Computed values

Calculations on H_{P} in zinc blende BP (off-site H, q = -1, total spin moment 1 μ_B) with PBEsol (remark: from a small supercell, whose images affect the defect strongly) yield a distance r(H–P) to the 2 nearest P atoms adjacent to H or to its site before relaxation of 2.53 angstrom, a H–P stretching force constant for the 2 nearest P atoms among the neighbors of H and of its initial site of 1.2 eV/Å², a d(H–P) for the 3rd closest P neighboring H or its starting site of 2.58 angstrom and a H–P stretching force constant for the 3rd nearest P among the neighbors of H and of its initial site of 1.1 eV/Å².